First-principles data

tetragonal La₅Ag₂In (space group I4/mcm), neutral Ag-on-La antisite defect (14-fold site), 32-atom supercell, elemental reference states by r2SCAN → ΔEf 0.10 eV
Zr3In (space group I4/mmm), neutral In-on-Zr antisite (site 1 of 2), 36-atom cell, Zr-rich by PET-OMAD-S (machine-learned potential) → ΔEf 0.92 eV
orthorhombic RbNa₅As₂ (space group Immm), neutral Na vacancy (2-fold site), 32-atom supercell, elemental reference states by r2SCAN → ΔEf 1.62 eV
Sc2PBi (space group R-3m), neutral O interstitial, 28-atom cell, from the pure elements by PBEsol → ΔEf -1.98 eV
orthorhombic BaCu₂Si (space group Pmmn), neutral native Cu interstitial, 32-atom supercell, elemental reference states by LDA (remark: doubtful: it includes the strain energy of another functional's geometry) → ΔEf 1.36 eV
trigonal In₃AlSb₄ (space group P3m1), neutral Sb-on-In antisite defect (site 1 of 3), 32-atom supercell, elemental reference states by PET-OMat-S (machine-learned potential) → ΔEf 1.14 eV
tetragonal Rh₃PtAl₄ (space group P4/mmm), neutral Pt-on-Al antisite defect (next to 8 Rh), 32-atom supercell, elemental reference states by r2SCAN+SOC → ΔEf 2.73 eV
tetragonal Au₂Zn₂In (space group P4/mbm), neutral In vacancy, 30-atom supercell, elemental reference states by PBEsol → ΔEf 0.21 eV
trigonal RbGaPH (space group P3m1), neutral H vacancy, 36-atom supercell, elemental reference states by r2SCAN → ΔEf 0.89 eV
orthorhombic LiCaSb (space group Pnma), neutral native Sb interstitial, 24-atom supercell, elemental reference states by PBEsol (remark: doubtful) → ΔEf 2.93 eV
monoclinic LaPd₆Te₂ (space group Cm), neutral Pd-on-Te antisite defect (5-fold site), 36-atom supercell, elemental reference states by PBEsol → ΔEf 2.56 eV
Ni3Sn2Sb2 (space group P1), neutral Ni-on-Sb antisite (5-fold site), 35-atom cell, from the pure elements by PBEsol → ΔEf 1.04 eV
cubic TiIrCuAl (space group F-43m), neutral Cu vacancy, 32-atom supercell, elemental reference states by mBEEF (remark: doubtful: it includes the strain energy of another functional's geometry) → ΔEf 0.60 eV
Hf2ZnC (space group P21/m), neutral C vacancy, 32-atom cell, from the pure elements by PBEsol → ΔEf 2.80 eV
tetragonal In₅AlSb₆ (space group P-4m2), neutral In vacancy (site 1 of 3), 24-atom supercell, elemental reference states by HSE06 (remark: doubtful: it includes the strain energy of another functional's geometry) → ΔEf 3.33 eV
HfTa3C2 (space group P63/mmc), neutral Ta vacancy (6-fold site), 48-atom cell, from the pure elements by PET-OMAD-S (machine-learned potential) → ΔEf 5.11 eV
trigonal SrPdIn (space group P31m), neutral In vacancy, 27-atom supercell, elemental reference states by MS-PBEl (remark: doubtful: it includes the strain energy of another functional's geometry) → ΔEf 1.29 eV
triclinic Pb₅SnSSe₅ (space group P1), neutral Se vacancy (site 2 of 5), 36-atom supercell, elemental reference states by TM (remark: doubtful: it includes the strain energy of another functional's geometry) → ΔEf 2.46 eV
cubic Sr₃AlO (space group Pm-3m), neutral Sr vacancy, 40-atom supercell, elemental reference states by PBEsol (remark: doubtful) → ΔEf 1.73 eV
Ba3SnS4 (space group Pmm2), neutral Sn vacancy, 32-atom cell, from the pure elements by PBEsol → ΔEf 0.83 eV
triclinic Zn₈SSe₇ (space group P1), neutral Zn vacancy (site 4 of 6), 32-atom supercell, elemental reference states by r2SCAN → ΔEf 3.71 eV
monoclinic Sn₇Ge₉ (space group Cm), neutral Sn vacancy (site 4 of 7), Sn-rich limit, 48-atom supercell by HSE06 (remark: doubtful: it includes the strain energy of another functional's geometry) → ΔEf 2.76 eV
monoclinic MoV₃Se₈ (space group Pm), neutral vanadium vacancy (site 1 of 3), 24-atom supercell, elemental reference states by HSE06 (remark: doubtful: it includes the strain energy of another functional's geometry) → ΔEf 4.48 eV
trigonal HfV₈Mo₃ (space group P3m1), neutral vanadium vacancy (site 1 of 4), 36-atom supercell, elemental reference states by rMS-RPBEl (remark: doubtful: it includes the strain energy of another functional's geometry) → ΔEf 2.64 eV